monoclinic Cr2GaAs (space group P21) | DFT (LDA) | magnetization M 0.16 μ_B/atom
GeSb2Se4, free-standing 2D crystal | SCAN (remark: doubtful) | electron affinity χ 5.72 eV